scalar-relativistic CCSD(T) predicts that an isolated neutral Mo–I atom pair (lowest electronic state found, relative to the separate atoms) (remark: not checked against measurements) has a two-body interaction energy at 0.8 Å separation of 638.7 eV, a two-body interaction energy at 0.9 Å separation of 407.2 eV, a two-body interaction energy at 1 Å separation of 268.6 eV, a two-body interaction energy at 1.1 Å separation of 179.9 eV, a two-body interaction energy at 1.2 Å separation of 121.3 eV and a two-body interaction energy at 1.3 Å separation of 82.11 eV.